Simulation summary

formula; system; functional; remark; result
Sc-doped wurtzite GaN with Sc on 8.33% of cation sites; zero pressure, single Ga44Sc4N48 SQS realization, lowest switching path found with all atoms free to move independently, 48 f.u.; HSE06 on r2SCAN+rVV10 geometries; -; calculated band gap (at the transition state) 3.15 eV
In-doped wurtzite AlN with In on 8.33% of cation sites; σ = 0, Al44In4N48 SQS (one configuration), homogeneous P reversal, wurtzite → h-BN-like → inverted wurtzite; HSE06 on r2SCAN+rVV10 geometries; -; calculated band gap (at the transition state) 4.05 eV
antiparallel bilayer of WSe2 in AbA BaB stacking; sites labeled bottom to top, uppercase for anions and lowercase for cations; LDA; not checked against measurements; calculated band gap 1.26 eV
Ruddlesden-Popper Sr3Ti2O7 supercell (2 f.u.) containing 1 La and 1 Na on the Sr sublattice; most stable configuration found, fully relaxed cell, P1 symmetry; PBEsol; not checked against measurements; calculated band gap 2.13 eV